[r²SCAN+rVV10] Zr5SnTe2 (space group I4/mcm), (100) surface: γ_surf = 1.45 J m⁻²
[r2SCAN] MoGeSi (space group I4mm): density ρ = 7.67 g/cc, ΔE vs. competing phases = 58 meV atom⁻¹, atomisation energy per atom = 4.98 eV atom⁻¹, DOS at the Fermi level = 0.07 per eV per atom
[r²SCAN+rVV10] La3RuN5 (space group Pnma): mean atomic volume = 16.0 Å³/atom
[r2SCAN] Ta3W2B12 (space group R-3m, #166): compression modulus = 298 GPa
[r2SCAN] tungsten disilicide (WSi2) (space group C222, #21): modulus of rigidity = 196 GPa, Young's modulus E = 460 GPa; vs experiment: WSi2 (I4/mmm): shear modulus = 204 GPa, Young's modulus = 467.9 GPa
[r2SCAN] Y3MnNi8 (space group R3m, #160), (01-12) surface: γ_surf = 1.78 J m⁻²
[ensemble Monte Carlo (on r²SCAN's valleys corrected by HSE06)] LiYCd2Te4 (space group P3m1, #156), bands: hse06, direction: fastest, kelvin: 300, field: 100, length: 50 (remark: still rising where the simulation ends): maximum electron drift velocity = 0.65 10⁷ cm/s
[r2SCAN] W2RhPt3 (space group Pmm2): mean atomic volume = 14.9 Å³/atom
[r²SCAN+rVV10] boron monoselenide (BSe) (space group R-3m, #166), temperature: 300: directionally averaged lattice thermal conductivity κl at 300 K for a monoisotopic composition (Peierls–Boltzmann equation, r2SCAN) = 160.01 W/m-K, relative weight of four-phonon processes in the scattering of heat-conducting phonons at 300 K (r2SCAN Boltzmann transport) = 3.1 %, phonon mean free path at 50% cumulative lattice thermal conductivity at 300 K (BTE, r2SCAN) = 159.3 nm
[ensemble Monte Carlo (on r²SCAN's valleys corrected by HSE06)] magnesium indium sulfide (MgIn2S4) (space group Imma, #74), bands: hse06, direction: fastest, kelvin: 300, field: 100, length: 50: longitudinal electron mobility (∥ E, Monte Carlo) = 490 cm²/(V s)
[DD-RSH-CAM with spin-orbit coupling] Zn4Zr3TiN8 (space group P3m1, #156): calculated energy band gap = 3.01 eV
[r²SCAN+rVV10] CrBS3 (space group R-3c, #167): mean atomic volume = 16.0 Å³/atom
[r2SCAN] ScAlTeO6 (space group P-31c, #163): magnetic moment = 0.00 μB per atom
[r²SCAN+rVV10] defect chalcopyrite zinc indium telluride, (1 0 3) surface: γ_surf = 0.52 J m⁻²
[r²SCAN+rVV10] LiBi3S5 (space group C2/m, #12): calculated minimum direct band gap = 1.47 eV
[DD-r²SCANH] TbInF4 (space group Cm, #8) (remark: 4f levels left out): Eg^dir − Eg (DD-r2SCANH) = 0.31 eV
[r2SCAN] ZrTi3N3 (space group C2/m, #12), (0 0 1) surface: workfunction = 3.52 eV
[r2SCAN] Ti5VC4 (space group C2/m, #12), (1 1 -2) surface: workfunction = 3.78 eV
[r2SCAN] KWO3 (space group Pm-3m, #221): compression modulus = 226 GPa
[r²SCAN+U with independent particles and r²SCAN+U's gap, where absorption reaches 1 per μm] LaTi7O12 (space group P1, #1), gap: own, wavelength: 589, thickness: 30 (remark: by direct transitions alone, 0.12 eV above the indirect gap): photon energy at α = 1 × 10⁴ cm⁻¹ = 0.86 eV
[r2SCAN] Gd3Mg2AlSi2O12 (space group I41/acd, #142), temperature: 300 (remark: without scattering by spins): largest eigenvalue of κ_lat (r2SCAN, phonon BTE, T = 300 K) = 6.22 W/m-K, directionally averaged lattice thermal conductivity κl at 300 K for a monoisotopic composition (Peierls–Boltzmann equation, r2SCAN) = 6.03 W/m-K, κ_lat along the a axis at 300 K from the phonon Boltzmann equation in r2SCAN = 6.22 W/m-K, b-axis κl at T = 300 K obtained by solving the BTE with the r²SCAN functional = 6.22 W/m-K, lattice thermal conductivity κL in the c direction at 300 K from the phonon BTE with the r2SCAN functional = 5.56 W/m-K
[r2SCAN] 2H-elemental silver: density ρ = 10.33 g/cc, ΔE vs. competing phases = 6 meV atom⁻¹, atomisation energy per atom = 2.86 eV atom⁻¹, DOS at the Fermi level = 0.27 per eV per atom; vs experiment: Ag (Fm-3m): density = 10.5 g/cm³ (bulk), cohesive energy = 2.96 eV per atom (0 K)
[HSE06] YAsO3 (space group P21/c): calculated minimum direct band gap = 5.11 eV, calculated energy gap including spin-orbit interaction = 4.83 eV
[r²SCAN, from the optical spectrum] Sc2NbRu3 (space group Cmmm, #65): ωp,intra = 5.25 eV
[r2SCAN] Gd2Ge2O7 (space group Fd-3m), (110) surface (remark: may be polar): γ_surf = 1.52 J m⁻²
[AMSET without the carriers' screening of phonons (r²SCAN's bands fitted to HSE06's, with spin-orbit coupling)] ordered Hg0.5Zn0.5Te (space group R3m, #160), temperature: 600, bands: hse06, carriers: holes, doping: 19: p-type carrier mobility at 600 K computed with AMSET = 45 cm²/(V s), second-best-axis μp at 600 K computed with AMSET = 59 cm²/(V s), fraction of hole scattering due to polar phonons in the pure crystal at 600 K = 94 %, inverse hole lifetime due to polar phonons in the impurity-free crystal at 600 K = 96.2 per ps, hole mobility at p = 10¹⁹ cm⁻³ and 600 K (AMSET) = 35 cm²/(V s), σ (p = 10¹⁹ cm⁻³, 600 K, AMSET) = 57 S/cm
[r²SCAN+U] NiPd(BO3)2 (space group R-3, #148), (0001) surface: γ_surf = 1.23 J m⁻²
[PBEsol] MgV2CN2 (space group P63/mmc, #194): modulus of rigidity = 138 GPa, Young's modulus E = 350 GPa
[r²SCAN+rVV10] Mn2ZnAl6Sb6Te3 (space group R3, #146): ΔE vs. competing phases = 29 meV atom⁻¹
[r²SCAN+U] Cu4Co3GaO8 (space group R-3m): density ρ = 6.45 g/cc, ΔE vs. competing phases = 5 meV atom⁻¹
[r²SCAN+rVV10] CsW(O2)F5 (space group Cm, #8): mean atomic volume = 16.5 Å³/atom
[r2SCAN] Sc3AsSe2 (space group Immm, #71), (0 1 0) surface: γ_surf = 0.60 J m⁻²